Computed values

InTl4K3Br8 (space group R-3m) was studied in r2SCAN+SOC, where its spin splitting ΔE_VB equals 0.00 meV, its linear spin-splitting coefficient for holes equals 0.00 eV Å, its conduction-band spin splitting equals 0.00 meV and its conduction band spin splitting parameter α_c equals 0.00 eV Å.
Within r2SCAN+SOC, ScAgSe2 (space group R3m) is found to have a spin splitting ΔE_VB of 0.00 meV, a linear spin-splitting coefficient for holes of 0.09 eV Å, a conduction-band spin splitting of 0.00 meV and a conduction band spin splitting parameter α_c of 0.06 eV Å.
PbTl2GeCl6 (space group C2/m) was studied in r2SCAN+SOC, where its spin splitting ΔE_VB equals 0.00 meV, its linear spin-splitting coefficient for holes equals 0.00 eV Å, its conduction-band split-off energy equals 1.02 eV, its conduction-band spin splitting equals 0.00 meV and its conduction band spin splitting parameter α_c equals 0.00 eV Å.
Within r2SCAN+SOC, bismuth telluride iodide (BiTeI) (space group P3m1) is found to have a spin splitting ΔE_VB of 210 meV, a conduction-band spin splitting of 290 meV and a conduction band spin splitting parameter α_c of 3.1 eV Å.
Within r2SCAN+SOC, C8H6ClN3O (space group P-1) is found to have a spin splitting ΔE_VB of 0.00 meV, a linear spin-splitting coefficient for holes of 0.00 eV Å, a conduction-band spin splitting of 0.00 meV and a conduction band spin splitting parameter α_c of 0.00 eV Å.
Within r2SCAN+SOC, C14H13N5OZn (space group P-1) is found to have a spin splitting ΔE_VB of 0.00 meV, a linear spin-splitting coefficient for holes of 0.00 eV Å, a conduction-band spin splitting of 0.00 meV and a conduction band spin splitting parameter α_c of 0.00 eV Å.
Within r2SCAN+SOC, ZnSbBO5 (space group C2/c) is found to have a spin splitting ΔE_VB of 0.00 meV, a linear spin-splitting coefficient for holes of 0.00 eV Å, a conduction-band spin splitting of 0.00 meV and a conduction band spin splitting parameter α_c of 0.00 eV Å.
Within r2SCAN+SOC, BaMo2O12P2 (space group P2_1/c) is found to have a spin splitting ΔE_VB of 0.00 meV, a linear spin-splitting coefficient for holes of 0.00 eV Å, a conduction-band spin splitting of 0.00 meV and a conduction band spin splitting parameter α_c of 0.00 eV Å.
HfIn2CaO6 (space group R3) was studied in r2SCAN+SOC, where its spin splitting ΔE_VB equals 16 meV, its conduction-band spin splitting equals 0.00 meV and its conduction band spin splitting parameter α_c equals 0.05 eV Å.
Within r2SCAN+SOC, C12H16O3 (space group P-1) is found to have a spin splitting ΔE_VB of 0.00 meV, a linear spin-splitting coefficient for holes of 0.00 eV Å, a conduction-band spin splitting of 0.00 meV and a conduction band spin splitting parameter α_c of 0.00 eV Å.
Within r2SCAN+SOC, C13H17BrO5S (space group P21) is found to have a spin splitting ΔE_VB of 0.00 meV and a conduction-band spin splitting of 0.00 meV.
Na4Si2S5 (space group P-1) was studied in r2SCAN+SOC, where its spin splitting ΔE_VB equals 0.00 meV, its linear spin-splitting coefficient for holes equals 0.00 eV Å, its conduction-band spin splitting equals 0.00 meV and its conduction band spin splitting parameter α_c equals 0.00 eV Å.
Within r2SCAN+SOC, LuAgCs2Br6 (space group Fm-3m) is found to have a spin splitting ΔE_VB of 0.00 meV, a linear spin-splitting coefficient for holes of 0.00 eV Å, a conduction-band spin splitting of 0.00 meV and a conduction band spin splitting parameter α_c of 0.00 eV Å.
Within r2SCAN+SOC, GaCuBr4 (space group P-42c) is found to have a spin splitting ΔE_VB of 0.00 meV and a conduction-band spin splitting of 0.00 meV.
Within r2SCAN+SOC, Zr3CdK2S8 (space group R3m) is found to have a spin splitting ΔE_VB of 0.00 meV and a conduction-band spin splitting of 0.00 meV.
C4H6N2O4 (space group P-1) was studied in r2SCAN+SOC, where its spin splitting ΔE_VB equals 0.00 meV, its linear spin-splitting coefficient for holes equals 0.00 eV Å, its conduction-band spin splitting equals 0.00 meV and its conduction band spin splitting parameter α_c equals 0.00 eV Å.
Rb2B2P2O9 (space group P-1) was studied in r2SCAN+SOC, where its spin splitting ΔE_VB equals 0.00 meV, its linear spin-splitting coefficient for holes equals 0.00 eV Å, its conduction-band spin splitting equals 0.00 meV and its conduction band spin splitting parameter α_c equals 0.00 eV Å.
Within r2SCAN+SOC, BaBe2As2O8 (space group P-3m1) is found to have a spin splitting ΔE_VB of 0.00 meV, a linear spin-splitting coefficient for holes of 0.00 eV Å, a conduction-band spin splitting of 0.00 meV and a conduction band spin splitting parameter α_c of 0.00 eV Å.
Within r2SCAN+SOC, BeK2Rb2P2 (space group R-3m) is found to have a spin splitting ΔE_VB of 0.00 meV, a linear spin-splitting coefficient for holes of 0.00 eV Å, a conduction-band spin splitting of 0.00 meV and a conduction band spin splitting parameter α_c of 0.00 eV Å.
BOS (space group P1) was studied in r2SCAN+SOC, where its spin splitting ΔE_VB equals 0.00 meV and its conduction-band spin splitting equals 0.00 meV.
Within r2SCAN+SOC, V3AgO8 (space group P2_1/m) is found to have a spin splitting ΔE_VB of 0.00 meV, a linear spin-splitting coefficient for holes of 0.00 eV Å, a conduction-band spin splitting of 0.00 meV and a conduction band spin splitting parameter α_c of 0.00 eV Å.
SiOF2 (space group P2_1) was studied in r2SCAN+SOC, where its spin splitting ΔE_VB equals 9 meV and its conduction-band spin splitting equals 0.00 meV.
Within r2SCAN+SOC, Tl3CeBi3S8 (space group R-3m) is found to have a spin splitting ΔE_VB of 0.00 meV, a linear spin-splitting coefficient for holes of 0.00 eV Å, a conduction-band spin splitting of 0.00 meV and a conduction band spin splitting parameter α_c of 0.00 eV Å.
IrNa2KBr6 (space group R3) was studied in r2SCAN+SOC, where its spin splitting ΔE_VB equals 8 meV and its conduction-band spin splitting equals 4 meV.
Within r2SCAN+SOC, C11H12N2O2 (space group P2_1) is found to have a spin splitting ΔE_VB of 0.00 meV and a conduction-band spin splitting of 0.00 meV.
Within r2SCAN+SOC, Ga3Sr3N5 (space group P-1) is found to have a spin splitting ΔE_VB of 0.00 meV, a linear spin-splitting coefficient for holes of 0.00 eV Å, a conduction-band spin splitting of 0.00 meV and a conduction band spin splitting parameter α_c of 0.00 eV Å.
SrAgScS3 (space group P21/m) was studied in r2SCAN+SOC, where its spin splitting ΔE_VB equals 0.00 meV, its linear spin-splitting coefficient for holes equals 0.00 eV Å, its conduction-band spin splitting equals 0.00 meV and its conduction band spin splitting parameter α_c equals 0.00 eV Å.
Ca2Si5N8 (space group Cc) was studied in r2SCAN+SOC, where its spin splitting ΔE_VB equals 1 meV and its conduction-band spin splitting equals 0.00 meV.
Within r2SCAN+SOC, Ba2CaAg2S4 (space group C2/m) is found to have a spin splitting ΔE_VB of 0.00 meV, a linear spin-splitting coefficient for holes of 0.00 eV Å, a conduction-band spin splitting of 0.00 meV and a conduction band spin splitting parameter α_c of 0.00 eV Å.
C11H7ClFN3O (space group P-1) was studied in r2SCAN+SOC, where its spin splitting ΔE_VB equals 0.00 meV, its linear spin-splitting coefficient for holes equals 0.00 eV Å, its conduction-band spin splitting equals 0.00 meV and its conduction band spin splitting parameter α_c equals 0.00 eV Å.
Within r2SCAN+SOC, ZnK4Si2O7 (space group P-1) is found to have a spin splitting ΔE_VB of 0.00 meV, a linear spin-splitting coefficient for holes of 0.00 eV Å, a conduction-band spin splitting of 0.00 meV and a conduction band spin splitting parameter α_c of 0.00 eV Å.
KNa3Ag2P2 (space group Pm) was studied in r2SCAN+SOC, where its spin splitting ΔE_VB equals 0.00 meV, its conduction-band spin splitting equals 0.00 meV and its conduction band spin splitting parameter α_c equals 0.21 eV Å.